First-principles data

BLYP gives an ordered Mg0.5Zn0.5Ag(110) slab (Fm-3m) (4.5 Å film) (remark: doubtful: it includes the strain energy of another functional's geometry) a surface energy of 0.36 J/m2.